Computed values

Cu2ZnSnS3Se (space group Cc) by DFT-PBEsol -> volume per atom 20.3 Å³ per atom
ULi2F8 (space group I4/mmm, no. 139) by DFT-PBEsol -> lowest zone-center optical phonon frequency (negative if imaginary) -122.3 cm-1, direction-averaged optical dielectric constant 2.702, mean long-wavelength refractive index 1.644, Δn (ne − no) 0.044
Nb2LaNaO6 (space group P4/mmm, no. 123) by DFT-PBEsol -> DOS near EF (about ±0.2 eV) 0.275 states/eV per atom
Pb2HgSe2Te (space group Cm) by DFT-PBEsol -> computed Eg 0.00 eV
Mo2N (space group P42/mnm) by DFT-r2SCAN -> DOS near EF (about ±0.2 eV) 0.679 states/eV per atom
Ni4InCo (space group Pm, no. 6) by DFT (LDA) -> DOS near EF (about ±0.2 eV) 1.309 states/eV per atom, spin polarization P close to the Fermi level -62.16 %, maximum local spin moment 1.481 μ_B
Sn2IrRhBa (space group I-4m2, no. 119), +2.4% biaxial strain in the (100) plane, other dimensions held by SCAN -> DOS near EF (about ±0.2 eV) 0.397 states/eV per atom
GaHgIr2 (space group P42/mmc, no. 131) by DFT-r2SCAN -> volume per atom 15.6 Å³ per atom
Bi8Te3 (space group R-3m, no. 166), at 8 GPa by DFT-r2SCAN -> cell length a 4.342 Å, c-axis lattice parameter 62.25 Å, D_calc 10.07 g/cc, average nearest-neighbor distance 3.017 Å, minimum first-shell distance around Bi 2.994 Å, maximum first-shell Bi–neighbour separation r_max 3.145 Å
h-Al2Ti by vdW-DF2 -> DOS near EF (about ±0.2 eV) 0.470 states/eV per atom
MnMgO3 (space group Cmcm, no. 63), on the lattice of MgVO3 by DFT-PBEsol -> magnetization M 0.60 μB/atom
CoPt2TiGe2 (space group P-6m2, no. 187) by DFT-PBEsol -> volume per atom 14.2 Å³ per atom
Ag3RuMg4 (space group P4/mmm, no. 123) by BEEF-vdW -> DOS near EF (about ±0.2 eV) 0.589 states/eV per atom
AsOF (space group Cc, no. 9), +2% biaxial strain in the (100) plane by DD-r2SCANH -> computed lowest direct bandgap 7.606 eV
YGdP2 (space group R-3m, no. 166) by DFT-PBEsol -> magnetization M 1.74 μB/atom
RuZr15 (space group Pm-3m, no. 221) by SG4 -> volume per atom 21.6 Å³ per atom
2H-BaNiO3 (space group P63/mmc), -2% biaxial strain in the (0001) plane by DFT-HSE06 -> computed Eg 3.16 eV
double perovskite tricalcium tungstate, +1.2% uniaxial strain along [100] by DFT-PBEsol (remark: doubtful) -> orientationally averaged effective hole mass (harmonic average) 3.773 m_e
LaMg2SbO6 (space group R3, no. 146) by WC (remark: doubtful: it includes the strain energy of another functional's geometry) -> enthalpy of formation -2.47 eV atom⁻¹
Ru2PO5 (space group I41/amd, no. 141) by DFT-r2SCAN -> D_calc 5.686 g/cc, average nearest-neighbor distance 1.732 Å, cell length a 5.385 Å, c-axis lattice parameter 12.61 Å, mean Ru-site bond distance (CN = 6) 2.083 Å
Cu4Mg4LaCa (space group P-1, no. 2) by PET-OMat-S (machine-learned potential) (remark: without LO-TO splitting) -> highest-frequency Γ mode without LO–TO splitting 244 cm-1
LiSc4Co2 (space group R-3m) by DFT-HSE06 (remark: doubtful: it relaxed to a cell whose proportions differ from the given one's by over 8%; without LO-TO splitting) -> highest-frequency Γ mode without LO–TO splitting 445 cm-1
Pt3Nb2S8 (space group P-3m1) by PET-MAD-S 1.6+D3(BJ) (machine-learned potential) -> lowest zone-center optical phonon frequency (negative if imaginary) 55.60 cm-1
W6Ta2Ti (space group P-31m, no. 162) by DFT-PBEsol -> computed Eg 0.00 eV